Formula & Symmetry & System & Functional & Remark & W$_{sep}$(with B) − W$_{sep}$(pure) per B atom for rigid cleavage [eV] & Peak cohesive stress in unrelaxed cleavage, approximated by the stress at r2SCAN's peak-stress opening [GPa] & Relative change in peak traction compared with the pure crystal, estimated at the r2SCAN peak opening [%] \\
\hline
cubic aluminum & Fm$\bar{3}$m, #225 & cleavage fracture along a (111) sheet of B_i defects, 3.63 B atoms/nm² (1 per 4 primitive surface cells), charge-neutral supercell, cleaved between atomic layers 2.30 Å apart & r2SCAN+rVV10 on r2SCAN geometries & not checked against measurements & 0.90 & 15.6 & 11.2 \\
cubic titanium nitride & Fm$\bar{3}$m, #225 & cleavage fracture on a (100) plane decorated with B_N substitutional defects, B at 2.79 atoms per nm² = 1 per 4 primitive cells of the plane, no net charge, fracture between atomic planes spaced 2.12 Å, Ti+N-terminated on both sides & r2SCAN+rVV10 on r2SCAN geometries & not checked against measurements & 0.13 & 33.3 & -2.0 \\